DFT results

Al5N2As3 (R3m) | HSEsol | mean atomic volume: 17.1 Å³ per atom
tantalum phosphide (Cmcm) | r²SCAN | mean atomic volume: 15.4 Å³ per atom
CaSiTeO6 (P-6c2) | SevenNet-0 (machine-learned potential) | mean atomic volume: 12.3 Å³ per atom
Mg4O3S (I-42m), pressurized to 12 GPa | BEEF-vdW | mean atomic volume: 12.0 Å³ per atom
RhPt5 (C2/m), uniaxial strain ∥ [100]: +2.4% | optPBE-vdW | mean atomic volume: 15.7 Å³ per atom
MgTiN2 (R-3m), ε_biax = +3% in the (0001) plane | r²SCAN | mean atomic volume: 10.3 Å³ per atom
MoRhAl (I4mm) | r²SCAN-L | mean atomic volume: 14.3 Å³ per atom
GaAl3N3As (Cm), at 8 GPa | PBEsol | mean atomic volume: 12.6 Å³ per atom
CsKRb2Mg4P4 (I4mm), ε_biax = +1% in the (100) plane | LDA | mean atomic volume: 26.1 Å³ per atom
SiGe (P3m1), pressurized to 1.5 GPa | Tersoff (force field) | mean atomic volume: 20.9 Å³ per atom
MgHgSe2 (Pmn21) | r²SCAN | mean atomic volume: 27.8 Å³ per atom
In5Si (P2/m) | r²SCAN | mean atomic volume: 24.8 Å³ per atom
Rb2ZrClI5 (I4mm) | mBEEF | mean atomic volume: 44.2 Å³ per atom
V2CSn MAX phase | HISS | mean atomic volume: 13.1 Å³ per atom
ThOsH6 (R-3m), +2% biaxial strain in the (10-10) plane | PBEsol | mean atomic volume: 8.5 Å³ per atom
ZrAuCu (P-6m2) | EAM (force field) | mean atomic volume: 17.7 Å³ per atom